Computed values

r2SCAN gives Cu₃VTe₃S [#160] (T/K = 600) a median mean free path Λ of thermal energy carriers of 49 nm, a median v_g of heat-carrying phonons of 1.8 km/s and a median phonon lifetime (heat-carrying modes) of 26 ps.
r²SCAN+U predicts that MnIn(BO₃)₂ [#2] (T/K = 300) has a median mean free path Λ of thermal energy carriers of 45 nm, a median v_g of heat-carrying phonons of 3.5 km/s and a median phonon lifetime (heat-carrying modes) of 11 ps.
r2SCAN gives SnN₂ [#205] (T/K = 600) a median mean free path Λ of thermal energy carriers of 90 nm, a median v_g of heat-carrying phonons of 4.3 km/s and a median phonon lifetime (heat-carrying modes) of 19 ps.
r2SCAN gives cubic spinel zinc orthogermanate [#227] (T/K = 300) a median mean free path Λ of thermal energy carriers of 70 nm, a median v_g of heat-carrying phonons of 3.7 km/s and a median phonon lifetime (heat-carrying modes) of 14 ps.
r2SCAN gives LaAl3(BO3)4 [R32] (at 600 K) a median mean free path Λ of thermal energy carriers of 8.2 nm, a median v_g of heat-carrying phonons of 3.3 km/s and a median phonon lifetime (heat-carrying modes) of 2.5 ps.
r²SCAN+U predicts that BaSrMn₂O₅ [#123] (T/K = 300) has a median mean free path Λ of thermal energy carriers of 48 nm, a median v_g of heat-carrying phonons of 3.3 km/s and a median phonon lifetime (heat-carrying modes) of 14 ps.
r²SCAN+U predicts that Ca₂MnSbO₆ [#2] (T/K = 600) has a median mean free path Λ of thermal energy carriers of 15 nm, a median v_g of heat-carrying phonons of 3.7 km/s and a median phonon lifetime (heat-carrying modes) of 3.4 ps.
r2SCAN gives Ga₃AlO₆ [#2] (T/K = 600) a median mean free path Λ of thermal energy carriers of 41 nm, a median v_g of heat-carrying phonons of 4.1 km/s and a median phonon lifetime (heat-carrying modes) of 8.1 ps.
r2SCAN predicts that EuVO₄ (europium vanadate) [#88] (T/K = 600) has a median mean free path Λ of thermal energy carriers of 15 nm, a median v_g of heat-carrying phonons of 2.9 km/s and a median phonon lifetime (heat-carrying modes) of 4.1 ps.
r²SCAN+rVV10 gives NbOF₃ (niobium oxide trifluoride) [#63] (T/K = 300) a median mean free path Λ of thermal energy carriers of 6.4 nm, a median v_g of heat-carrying phonons of 4.3 km/s and a median phonon lifetime (heat-carrying modes) of 1.4 ps.
r²SCAN+rVV10 predicts that PSe [#12] (T/K = 600) has a median mean free path Λ of thermal energy carriers of 9.0 nm, a median v_g of heat-carrying phonons of 2.3 km/s and a median phonon lifetime (heat-carrying modes) of 3.3 ps.
r2SCAN predicts that Ba₂ErRuO₆ [#225] (T/K = 300) has a median mean free path Λ of thermal energy carriers of 15 nm, a median v_g of heat-carrying phonons of 2.8 km/s and a median phonon lifetime (heat-carrying modes) of 7.9 ps.
r2SCAN predicts that arsenopyrite-type rhodium diphosphide [#14] (T/K = 600) has a median mean free path Λ of thermal energy carriers of 68 nm, a median v_g of heat-carrying phonons of 4.0 km/s and a median phonon lifetime (heat-carrying modes) of 15 ps.
r2SCAN gives BaMg₃GeN₄ [#8] (T/K = 300) a median mean free path Λ of thermal energy carriers of 48 nm, a median v_g of heat-carrying phonons of 3.0 km/s and a median phonon lifetime (heat-carrying modes) of 16 ps.
r²SCAN+rVV10 predicts that Na2Se2 [P63/mmc] (at 300 K) has a median mean free path Λ of thermal energy carriers of 9.0 nm, a median v_g of heat-carrying phonons of 1.8 km/s and a median phonon lifetime (heat-carrying modes) of 4.9 ps.
r2SCAN gives Ba₂CaB₂S₆ [#12] (T/K = 300) a median mean free path Λ of thermal energy carriers of 20 nm, a median v_g of heat-carrying phonons of 2.2 km/s and a median phonon lifetime (heat-carrying modes) of 7.8 ps.
r2SCAN gives In₃O₂F₅ [#62] (T/K = 600) a median mean free path Λ of thermal energy carriers of 6.2 nm, a median v_g of heat-carrying phonons of 2.5 km/s and a median phonon lifetime (heat-carrying modes) of 2.0 ps.
r²SCAN+U predicts that CoMnTeO₆ [#102] (T/K = 600) has a median mean free path Λ of thermal energy carriers of 33 nm, a median v_g of heat-carrying phonons of 3.9 km/s and a median phonon lifetime (heat-carrying modes) of 7.7 ps.
r2SCAN predicts that T′-phase neodymium copper oxide (T/K = 300) has a median mean free path Λ of thermal energy carriers of 13 nm, a median v_g of heat-carrying phonons of 3.1 km/s and a median phonon lifetime (heat-carrying modes) of 5.4 ps.
r²SCAN+U predicts that ScGa₂MoO₆ [#15] (T/K = 300) has a median mean free path Λ of thermal energy carriers of 140 nm, a median v_g of heat-carrying phonons of 3.4 km/s and a median phonon lifetime (heat-carrying modes) of 36 ps.
r²SCAN+rVV10 gives CdZnSn2Sb4 [I-4] (at 600 K) a median mean free path Λ of thermal energy carriers of 79 nm, a median v_g of heat-carrying phonons of 1.8 km/s and a median phonon lifetime (heat-carrying modes) of 40 ps.
r2SCAN predicts that CdGa₄As₄Se [#160] (T/K = 600) has a median mean free path Λ of thermal energy carriers of 24 nm, a median v_g of heat-carrying phonons of 2.1 km/s and a median phonon lifetime (heat-carrying modes) of 11 ps.
r2SCAN predicts that LiGaS2 [Pna21] (at 300 K) has a median mean free path Λ of thermal energy carriers of 100 nm, a median v_g of heat-carrying phonons of 2.4 km/s and a median phonon lifetime (heat-carrying modes) of 37 ps.
r²SCAN+rVV10 gives KAuSe₂ [#127] (T/K = 300) a median mean free path Λ of thermal energy carriers of 20 nm, a median v_g of heat-carrying phonons of 1.8 km/s and a median phonon lifetime (heat-carrying modes) of 10 ps.
r2SCAN predicts that Li₄SeO₅ [#15] (T/K = 600) has a median mean free path Λ of thermal energy carriers of 17 nm, a median v_g of heat-carrying phonons of 3.8 km/s and a median phonon lifetime (heat-carrying modes) of 4.0 ps.
r2SCAN gives SrMnN₂ [#14] (T/K = 300) a median mean free path Λ of thermal energy carriers of 11 nm, a median v_g of heat-carrying phonons of 2.4 km/s and a median phonon lifetime (heat-carrying modes) of 4.5 ps.
r2SCAN predicts that Mg₂RhIrO₆ [#146] (T/K = 600) has a median mean free path Λ of thermal energy carriers of 24 nm, a median v_g of heat-carrying phonons of 3.4 km/s and a median phonon lifetime (heat-carrying modes) of 6.3 ps.
r²SCAN+rVV10 predicts that CsLiCl2 [C2/c] (at 300 K) has a median mean free path Λ of thermal energy carriers of 8.6 nm, a median v_g of heat-carrying phonons of 1.5 km/s and a median phonon lifetime (heat-carrying modes) of 4.9 ps.
r2SCAN gives Zn8TeSe7 [F-43m] (at 600 K) a median mean free path Λ of thermal energy carriers of 73 nm, a median v_g of heat-carrying phonons of 2.1 km/s and a median phonon lifetime (heat-carrying modes) of 27 ps.
r²SCAN+rVV10 predicts that Ba6TeS5 [C2/m] (at 300 K) has a median mean free path Λ of thermal energy carriers of 64 nm, a median v_g of heat-carrying phonons of 1.9 km/s and a median phonon lifetime (heat-carrying modes) of 29 ps.
r2SCAN gives Cd₂P₃Cl [#15] (T/K = 300) a median mean free path Λ of thermal energy carriers of 27 nm, a median v_g of heat-carrying phonons of 1.9 km/s and a median phonon lifetime (heat-carrying modes) of 13 ps.
r2SCAN gives Y6SeO12 [R-3] (at 300 K) a median mean free path Λ of thermal energy carriers of 43 nm, a median v_g of heat-carrying phonons of 3.5 km/s and a median phonon lifetime (heat-carrying modes) of 12 ps.